First-principles data

V_N+Cl near the SiO2-on-Si3N4 interface, 1.1 Å deep in a-SiO2, measured from interface 1
functional: HSE06
remark: one site in one model; this method missed its lab check
(+2/0) charge transition level above the a-Si3N4 VBM: 2.05 eV